formula & theory & Hirshfeld charge on the Cu in the first reactant [e] & Cl-H distance (reacting bond in the second reactant) [Å] & Cl-H Mayer bond order (reacting bond in the second reactant) & Hirshfeld charge on the Cl in the second reactant [e] \\
\hline
gas-phase reaction of CuCl with HCl giving the oxidative-addition product CuHCl2 & ωB97X-D3(BJ) & 0.42 & 1.28 & 0.99 & -0.13 \\